With r2SCAN, we obtain for MoFeSi in Pnma a modulus of elasticity in shear of 101 GPa and an elastic modulus of 260 GPa.